{"formula": "the reaction cyclo[C(CH2)CHCHCHCH]* → cyclo[C(CH)CHCHCHCH]* + H* on Rh(100)", "xc": "rev-vdW-DF2", "remark": "not checked against measurements", "reaction energy E_rxn, non-interacting separate adsorbates [eV]": 0.28}
{"formula": "amorphous Ta2O5 with 4.7 OH per nm²", "case": "reaction O-H* + O-Zr(NMe2)3* → (O)2Zr(NMe2)2* + HNMe2 (later ligand exchange; following O-H* + Zr(NMe2)4 → O-Zr(NMe2)3* + HNMe2; the grafted Zr is bonded to two O and one OH of the surface), 1.27 nm² cell", "xc": "HSE06-D3(BJ)//r²SCAN+rVV10", "remark": "not checked against measurements; one patch of a glass that a learned potential made; the proton has already passed before the step; the starting fragment isn't quite the equation's", "energy change of reaction, final state = separated products [eV]": 1.03, "reaction energy with products still adsorbed [eV]": 0.31, "energy needed to release the adsorbed product into the gas phase [eV]": 0.72}
{"formula": "LiF (100) surface", "case": "ligand transfer F* + Al(NMe2)3 → NMe2* + AlF(NMe2)2, which hands NMe2 to a top Li atom (originally bonded to 5 F), 1.18 nm² cell", "xc": "HSE06-D3(BJ)//r²SCAN+rVV10", "remark": "not checked against measurements; a surface atom is also pulled from its site; the product has a lower form", "E_rxn, isolated reactants to isolated products [eV]": 2.57, "energy of the desorbed gaseous product relative to its adsorbed state [eV]": 2.35}
{"formula": "β-Si₃N₄(0001) terminated with 6.0 NH₂ and 6.0 NH groups per nm²", "case": "reaction N-TaCl4* + N2H4 → N-TaCl3(NHNH2)* + HCl (co-reactant's ligand exchange; following N-H* + TaCl5 → N-TaCl4* + HCl; the grafted Ta is bonded to one N of the surface; one surface proton has also moved), 1.50 nm² cell", "xc": "HSE06-D3(BJ)//r²SCAN+rVV10 with a ωB97M-V cluster correction", "remark": "not checked against measurements; other bonds change too", "E(separated products) − E(separated reactants) [eV]": 1.28, "ΔE (separated reactants → adsorbed products, before desorption) [eV]": 0.39, "energy change on desorption of the product molecule (adsorbed → gas) [eV]": 0.88}
{"formula": "surface reaction CH₃OH_ads → CH₂OH_ads + H_ads on Mo(110) with 3.6 × 10¹⁴ cm⁻² of preadsorbed PF₃", "case": "1.12 nm² cell", "xc": "r²SCAN+rVV10//rev-vdW-DF2", "remark": "not checked against measurements", "reaction energy E_rxn, non-interacting separate adsorbates [eV]": -0.46}
{"formula": "a-GeSe", "case": "reaction Ge-Ge + H2S → Ge-SH + H-Ge of one molecule with one Ge-Ge bond, mean over 3 typical bonds", "xc": "r²SCAN+rVV10", "remark": "this method missed its lab check on reaction energies; a learned potential made the glass; many such bonds gave no path; at some sites the attacked bond doesn't fully break; at some sites it includes a lasting rearrangement of the glass", "net reaction energy E_rxn (reference: molecule in vacuum and empty glass matrix, negative values favorable) [eV]": 0.79}
{"formula": "Br atom transfer from adsorbed SiBr₂ to the Si-terminated Mo₅Si₃(110) surface, leaving SiBr*", "xc": "rev-vdW-DF2", "remark": "not checked against measurements", "reaction energy E_rxn, non-interacting separate adsorbates [eV]": -0.48}
{"formula": "(100) surface of Si₀.₅Ge₀.₅ in the 2×1 reconstruction with one Cl at each end of every dimer", "case": "etch step (*Ge)2SiCl2 → the surface without it + SiCl2(g) (SiCl2 leaving; once the site has reacted with 1 HCl), at the Si that starts bonded to Cl at 2.05, Cl at 2.07, Ge at 2.40 and Ge at 2.41 Å, whose 2.41 Å bond breaks, whose 2.40 Å bond breaks, 1.22 nm² cell", "xc": "rev-vdW-DF2//r²SCAN+rVV10", "remark": "not checked against measurements; includes the strain of a crowded layer; one random arrangement of the alloy", "ΔE_rxn to the adsorbed (pre-desorption) products [eV]": 1.16}
{"formula": "the reaction Ta(N(CH3)2)5(NH3)* → Ta(HN(CH3)2)(N(CH3)2)4(NH2)* on N-terminated ε-TaN(10-11)", "xc": "RPBE//rev-vdW-DF2", "remark": "this method puts whole depositions too far uphill", "reaction energy E_rxn, non-interacting separate adsorbates [eV]": -1.30}
{"formula": "decomposition of HfHNF* into HfHF* and N* over Hf/N-terminated HfN(100)", "xc": "optB88-vdW//rev-vdW-DF2", "remark": "this method puts whole depositions too far uphill", "reaction energy E_rxn, non-interacting separate adsorbates [eV]": 2.45}
{"formula": "the reaction cyclo[CCH(O)CHCHCH]* → cyclo[C(O)CCHCHCH]* + H* on Cu(111)", "xc": "r²SCAN+rVV10//rev-vdW-DF2", "remark": "not checked against measurements", "reaction energy E_rxn, non-interacting separate adsorbates [eV]": -0.45}
{"formula": "the reaction NH3* → NH2* + H* on Ru(10-15) precovered with 1.2 dmbd per nm²", "case": "1.69 nm² cell, dmbd: 2,3-dimethylbutadiene", "xc": "r²SCAN+rVV10//rev-vdW-DF2", "remark": "not checked against measurements", "reaction energy E_rxn, non-interacting separate adsorbates [eV]": -0.80}
{"formula": "a-As₂Se₃", "case": "reaction As-As + H2 → As-H + H-As of one molecule with one As-As bond, at one 2.54 Å bond picked for a low transition state, with the attacked As bonded to 2 Se and 1 As, and the leaving As to 2 Se and 1 As at angles of 84° and 99° to the bond", "xc": "rev-vdW-DF2 on r²SCAN+rVV10 geometries", "remark": "the same calculation in r2SCAN+rVV10 missed its lab check on reaction energies; a learned potential made the glass", "net reaction energy E_rxn (reference: molecule in vacuum and empty glass matrix, negative values favorable) [eV]": 0.74}
{"formula": "m-HfO₂(1̄11) (clean)", "case": "reaction Zr(NMe2)4 → Zr(NMe2)3* + NMe2* (dissociative adsorption), 1.31 nm² cell", "xc": "rev-vdW-DF2//r²SCAN+rVV10", "remark": "not checked against measurements; other bonds change too", "energy of the product relative to the separated reactants [eV]": -2.60}
{"formula": "loss of the CH₃CH(CH₃)NC(CH₃)NC(CH₃)CH₃ ligand from adsorbed Cu(CH₃CH(CH₃)NC(CH₃)NC(CH₃)CH₃), leaving Cu* and CH₃CH(CH₃)NC(CH₃)NC(CH₃)CH₃* on Al/Cu-terminated θ-CuAl₂(101)", "xc": "r²SCAN+rVV10//rev-vdW-DF2", "remark": "this method puts whole depositions too far uphill", "reaction energy E_rxn, non-interacting separate adsorbates [eV]": -0.42}
{"formula": "bare tetragonal W2N(001), of the β-Mo2N type", "case": "etch step HBr(g) → Br (on 2 W) + H (on 1 W) (HBr splitting its H-Br bond, starting over W and N), 1.46 nm² cell", "xc": "r²SCAN+rVV10", "remark": "not checked against measurements; the surface is metastable, as it has a lower form", "E(product) − E(separated reactants) [eV]": -3.16}
{"formula": "reaction PF* → F* + P* on Mo/Si-terminated tetragonal MoSi₂(110)", "xc": "optB88-vdW//rev-vdW-DF2", "remark": "not checked against measurements", "reaction energy E_rxn, non-interacting separate adsorbates [eV]": -1.42}
{"formula": "the reaction Co(PF3)4* → Co(PF3)3* + PF3* on Co(0001)", "xc": "rev-vdW-DF2", "remark": "this method puts whole depositions too far uphill; a bond is so stretched that an adsorbate may be little more than its pieces; a ligand is bound by another atom than usual", "reaction energy E_rxn, non-interacting separate adsorbates [eV]": -1.74}
{"formula": "bond-switching model of amorphous SiO₂ at normal density", "case": "reaction Si-O + HCl → Si-Cl + H-O of one molecule with one Si-O bond, at one 1.61 Å bond picked as typical, with the attacked Si bonded to 4 O, and the leaving O to 2 Si at an angle of 146° to the bond", "xc": "r²SCAN+rVV10", "remark": "this method missed its lab check on reaction energies; the glass is a bond-switching model; the attacked bond doesn't fully break", "net reaction energy E_rxn (reference: molecule in vacuum and empty glass matrix, negative values favorable) [eV]": 1.16}
{"formula": "the reaction Al(C2H5)Cl* → Al(C2H5)* + Cl* on Al-terminated NiAl(100)", "xc": "RPBE//rev-vdW-DF2", "remark": "this method puts whole depositions too far uphill", "reaction energy E_rxn, non-interacting separate adsorbates [eV]": -0.64}
{"formula": "SiBrI* → SiI* + Br* on the Si/Ti-terminated C54-TiSi₂(131) surface (lattice parameters a < b < c)", "xc": "r²SCAN+rVV10//rev-vdW-DF2", "remark": "not checked against measurements; a bond is so stretched that an adsorbate may be little more than its pieces", "reaction energy E_rxn, non-interacting separate adsorbates [eV]": -0.49}
{"formula": "surface reaction CH₃N* → CH₂N* + H* on aluminum-terminated D023-ZrAl₃(110)", "xc": "RPBE//rev-vdW-DF2", "remark": "not checked against measurements", "reaction energy E_rxn, non-interacting separate adsorbates [eV]": 0.33}
{"formula": "amorphous ZrSiO4", "case": "reaction Zr-O + NH3 → Zr-NH2 + H-O of one molecule with one Zr-O bond, mean over 3 typical bonds", "xc": "PBE0-D3(BJ) on r²SCAN+rVV10 geometries", "remark": "the same calculation in r2SCAN+rVV10 missed its lab check on reaction energies; a learned potential made the glass; the search is unsure in glasses with a metal; at some sites the attacked bond doesn't fully break; at some sites it includes a lasting rearrangement of the glass", "net reaction energy E_rxn (reference: molecule in vacuum and empty glass matrix, negative values favorable) [eV]": 0.88}
{"formula": "the reaction Al(CH3CH(CH2)CH3)3Cl* → Al(CH3CH(CH2)CH3)3* + Cl* on Al-terminated Ni2Al3(10-11)", "xc": "r²SCAN+rVV10//rev-vdW-DF2", "remark": "this method puts whole depositions too far uphill", "reaction energy E_rxn, non-interacting separate adsorbates [eV]": -0.23}
{"formula": "the reaction CH2C(CH2)NH2* → CH2C(CH2)NH* + H* on Al/Cu-terminated η2-CuAl(001) (axes b < c < a)", "xc": "optB88-vdW//rev-vdW-DF2", "remark": "not checked against measurements", "reaction energy E_rxn, non-interacting separate adsorbates [eV]": -0.50}
{"formula": "reaction SiCl* → Cl* + Si* on Si-terminated tetragonal WSi2(112) precovered with 14.5 Si per nm²", "case": "1.24 nm² cell", "xc": "rev-vdW-DF2", "remark": "not checked against measurements; the surface itself rearranges; the layer rearranges into a lower form than its reference; the search may have missed a lower arrangement of the layer", "reaction energy E_rxn, non-interacting separate adsorbates [eV]": -0.18}
{"formula": "a-La₂Si₂O₇", "case": "reaction La-O + NH3 → La-NH2 + H-O of one molecule with one La-O bond, at one 2.64 Å bond picked as typical, with the attacked La bonded to 8 O, and the leaving O to 1 Si and 3 La at angles of 94°, 98° and 113° to the bond", "xc": "rev-vdW-DF2 on r²SCAN+rVV10 geometries", "remark": "the same calculation in r2SCAN+rVV10 missed its lab check on reaction energies; a learned potential made the glass; other bonds change too; the search is unsure in glasses with a metal; the attacked bond doesn't fully break", "net reaction energy E_rxn (reference: molecule in vacuum and empty glass matrix, negative values favorable) [eV]": 1.19}
{"formula": "clean niobium (110) surface", "case": "reaction H2 → H* + H* (dissociative adsorption), 1.23 nm² cell", "xc": "rev-vdW-DF2//r²SCAN+rVV10", "remark": "not checked against measurements", "energy of the product relative to the separated reactants [eV]": -1.69, "ΔE_rxn from the separated reactants to the product, at the most favourable site found [eV]": -1.80}
{"formula": "a-C:H with 36 at.% H (modeled as C₉₆H₅₄)", "case": "reaction C=C + HCl → C(Cl)-CH of one molecule with one C=C bond, lowest found in a search over such bonds", "xc": "rev-vdW-DF2 on r²SCAN+rVV10 geometries", "remark": "the same calculation in r2SCAN+rVV10 missed its lab check on reaction energies; the glass is a bond-switching model", "net reaction energy E_rxn (reference: molecule in vacuum and empty glass matrix, negative values favorable) [eV]": -1.54}
{"formula": "a-ZnSnO₃", "case": "reaction Sn-O + H2O → Sn-OH + H-O of one molecule with one Sn-O bond, mean over 2 typical bonds", "xc": "PBE0-D3(BJ) on r²SCAN+rVV10 geometries", "remark": "the same calculation in r2SCAN+rVV10 missed its lab check on reaction energies; a learned potential made the glass; the search is unsure in glasses with a metal; many such bonds gave no path; at some sites the attacked bond doesn't fully break", "net reaction energy E_rxn (reference: molecule in vacuum and empty glass matrix, negative values favorable) [eV]": 1.09}
{"formula": "the reaction HCl* → Cl* + H* on Al/Rh-terminated RhAl(110) precovered with 8.9 O per nm²", "case": "1.01 nm² cell", "xc": "optB88-vdW//rev-vdW-DF2", "remark": "not checked against measurements; the surface itself rearranges; an adsorbed state may be short-lived; only a state on top of the layer, and a chemisorbed one may have been missed; may include a further rebuilding of the surface", "reaction energy E_rxn, non-interacting separate adsorbates [eV]": -1.22}
{"formula": "elementary step CH₃C(CH₂)NH₂* + * → CH₃C(CH)NH₂* + H* on Pt(111)", "xc": "rev-vdW-DF2", "remark": "not checked against measurements", "reaction energy E_rxn, non-interacting separate adsorbates [eV]": 0.16}